## MgNb₂Ir₂Zn₃ in I-42d
HSE06 results
calculated E_g^dir: 1.31 eV
bandgap calculated with spin–orbit coupling (SOC): 0.77 eV

## Cs₂Ge₂SiO₇ in P-1
HSE06 results
calculated E_g^dir: 4.91 eV